Simulation summary

face-centered cubic platinum
functional: DFT (LDA)
density of states within about 0.4 eV of the Fermi level: 1.552 states/eV per atom

Hf2Zr2N3 [R3m, #160], C substitutional on N (next to 6 Hf), site fraction 1/12
functional: DFT-PBE
remark: doubtful
density of states within about 0.4 eV of the Fermi level: 0.432 states/eV per atom

LaScH4 [R-3m, #166], neutral La vacancy defect, periodic cell with 24 atoms
functional: DFT-PBE
density of states within about 0.4 eV of the Fermi level: 0.314 states/eV per atom

TiTaSi4 [C2, #5]
functional: PW91
density of states within about 0.4 eV of the Fermi level: 0.399 states/eV per atom